Formula & Symmetry & Case & Theory & Remark & Result \\
\hline
Sr$_{5}$Ga$_{2}$Al$_{3}$Sn & P-6m2, No. 187 & neutral vacancy on the Al sublattice (V$_{\mathrm{Al}}$), 33-atom supercell, referenced to the pure elements & HSE & doubtful: it includes the strain energy of another functional's geometry & defect formation energy 1.6 eV \\
Mn2CoIn & F-43m & Ni substituting for Co, 1 in 8 & r²SCAN & doubtful & density of states within about 0.4 eV of the Fermi level 0.464 states/eV per atom; spin polarisation near the Fermi level 14.00 %; net spin moment of the cell 11.73 μB; largest spin moment on one atom 3.930 μB \\
perovskite YGaO$_{3}$ & Pnma, No. 62 & - & LDA & doubtful: it includes the strain energy of another functional's geometry & energy of formation -3.2 eV per atom \\
CaMgCu4Si2Se6Te2 & Cm & - & PET-OMat-S (machine-learned potential) & - & transverse speed of sound in a polycrystal 1.948 km/s; elastic Debye temperature 224.3 K \\
PtAu$_{2}$ & P-3m1, No. 164 & neutral vacancy on the Pt sublattice (V$_{\mathrm{Pt}}$), supercell size: 27 atoms & r²SCAN & - & density of states within about 0.4 eV of the Fermi level 0.467 states/eV per atom \\
NaGeP(11-20) surface & P6$_{3}$mc, No. 186 & 10.9 Å thick & HSE & - & electron affinity 3.0 eV \\
Nb$_{2}$WMoS$_{8}$ & Pm, No. 6 & Ta substituting for Nb (Ta$_{\mathrm{Nb}}$) (site 1 of 2), substituted fraction x = 1/4 & GFN1-xTB (tight binding) & - & density of states within about 0.4 eV of the Fermi level 0.606 states/eV per atom \\
TiTaCo2 & P4/mmm & neutral Co vacancy, 32-atom cell, from the pure elements & GGA-PBEsol & - & defect formation energy 1.7 eV \\
delafossite AgAlO2 & R-3m & Rh substituting for Ag, 1 in 7 & r²SCAN & - & lattice constant a 2.870 Å; lattice constant c 18.32 Å; mean distance from the doped site to its 2 nearest neighbours 2.075 Å; change in volume per atom -1.055 % \\
In$_{3}$GaP$_{4}$(100) surface & I-42m, No. 121 & 5.8 Å thick & GGA-PBEsol & - & electron affinity 4.3 eV \\
TiSn$_{2}$S$_{6}$ & - & vanadium substituting for Sn in a sheet, dopant: V, 25% & GGA-PBEsol & - & work function 5.9 eV \\
copper germanide(10-10) surface & P6$_{3}$/mmc, No. 194 & 13.6 Å thick & HSE & - & density of states within about 0.2 eV of the Fermi level 0.259 states/eV per atom \\
SrCuO$_{6}$I(11-20) surface & P312, No. 149 & 10.3 Å thick & HISS & - & calculated band gap 3.0 eV \\
MgPt6Pd & Fm-3m & neutral Pd vacancy, 32-atom cell, from the pure elements & r2SCAN+SOC & doubtful & defect formation energy 1.4 eV \\
V$_{3}$Ir(110) surface & Fm-3m, No. 225 & 10.5 Å thick & HSE & - & work function 4.9 eV \\
Ba2SrGe6 & Immm & (100) surface, 4.7 Å film & HSE & - & calculated smallest direct gap 0.954 eV \\
CaTi$_{2}$In$_{2}$Ga$_{2}$ & Imm2, No. 44 & - & r²SCAN & - & transverse speed of sound in a polycrystal 2.798 km/s; elastic Debye temperature 341.1 K \\
IrGaGe$_{2}$(110) surface & Cmcm, No. 63 & 3.6 Å thick & r2SCAN+SOC & doubtful & density of states within about 0.2 eV of the Fermi level 0.343 states/eV per atom \\
Ba$_{2}$YHfO$_{6}$ & Fm-3m, No. 225 & neutral Y-on-Ba antisite defect (Y$_{\mathrm{Ba}}$), 40-atom supercell, referenced to the pure elements & rVV10 & doubtful: it includes the strain energy of another functional's geometry & defect formation energy -0.8 eV \\
Ti$_{2}$WCo$_{3}$Ge$_{3}$(010) surface & Amm2, No. 38 & 5.2 Å thick & GGA-PBEsol & - & mean distance to the nearest neighbour 2.398 Å; distance between the film's outermost nuclei 3.806 Å; shortest distance between two atoms 2.287 Å \\
YNi$_{3}$Al$_{2}$ & Cmmm, No. 65 & - & HSE & - & density of states within about 0.4 eV of the Fermi level 0.486 states/eV per atom \\
ReOF2 & C2/m & - & rVV10 & - & energy of formation -2.0 eV per atom \\
Cr2Fe & Fmmm & (010) surface, 9.7 Å film & SevenNet-0 (machine-learned potential) & - & surface energy 2.2 J/m² \\
Sc$_{3}$RuPt$_{2}$(10-10) surface & P-3m1, No. 164 & 3.9 Å thick & GGA-PBEsol & - & work function 3.7 eV \\